DFT results

crystal  space group  case  method  net magnetic moment μ [μB/atom]
manganese thiophosphate (MnPS₃)  C2/m  biaxial ε∥ = -1%, (001) plane  rev-vdW-DF2  0.00